rhombohedral Al2 N1 P1 (R3m), (0001) biaxial strain, ε_∥ = +2.4%, ε_⊥ = 0 / PBEsol / mean in-plane stress, positive in tension: 5.383 GPa